Simulation summary

Formula & Symmetry & System & Method & Remark & Result \\
\hline
TiNbFe4Sn2 & P4/mmm & - & DFT (PBEsol) & - & max. atomic moment 0.79 μ_B; J$_s$ 0.00 T; magnitude of the spin polarisation of the Fermi-level density of states 0.00 %; energy gain of the FM state over the most stable alternative spin configuration -20 meV per magnetic atom \\
W$_2$O$_5$ & P$\bar{3}$m1, No. 164 & - & r2SCAN+U & - & max. atomic moment 1.21 μ_B; J$_s$ 0.00 T; energy gain of the FM state over the most stable alternative spin configuration -23.4 meV per magnetic atom \\
BiY$_3$O$_6$ & P2$_1$, No. 4 & - & r2SCAN+rVV10 & - & net magnetization 0.00 μB per atom \\
CuY$_2$O$_4$ & Cmce, No. 64 & - & r2SCAN+U & - & volume per atom 12.6 Å^3/atom \\
CrP$_2$N$_5$ & P4/nmm, No. 129 & - & r2SCAN+rVV10 & - & density ρ 3.33 g/cm³; formation energy ΔE$_{cp}$ relative to the most competing phases 203 meV/atom; crystal binding energy relative to isolated atoms 4.70 eV/atom \\
Al$_3$MgGeN$_5$ & P2$_1$, No. 4 & - & DFT (r2SCAN) & - & net magnetization 0.00 μB per atom \\
Re$_3$Ti$_5$Ca$_8$O$_{24}$ & P$\bar{1}$, No. 2 & - & r2SCAN+U & - & density ρ 5.47 g/cm³; formation energy ΔE$_{cp}$ relative to the most competing phases 15 meV/atom \\
AlGa$_5$Mo$_{12}$Ta$_6$B$_{24}$ & P$\bar{6}$2m, No. 189 & - & DFT (r2SCAN) & - & compression modulus 246 GPa \\
RhCa$_2$Si & P2$_1$/m, No. 11 & - & DFT (r2SCAN) & - & volume per atom 25.0 Å^3/atom \\
CrGe2 & P6222 & no spin & DFT (r2SCAN) & - & density ρ 8.03 g/cm³; crystal binding energy relative to isolated atoms 3.50 eV/atom \\
WSc$_3$N$_5$ & Pnma, No. 62 & - & DFT (r2SCAN) & - & net magnetization 0.00 μB per atom \\
AlPtTiLi & F$\bar{4}$3m, No. 216 & (111) facet & DFT (r2SCAN) & may be polar & surface formation energy 1.75 J/m² \\